When Li2O [Pnma] is calculated with mTASK, the calculated E$_{g}$ (direct) is 9.999 eV.